compound; symmetry; method; calculated minimum direct energy gap [eV]; calculated E_g (with SOC) [eV]; calculated direct gap E_g,dir with spin-orbit coupling included [eV]
YMgAlSe4; Imma, #74; HSE06; 1.40; 1.27; 1.27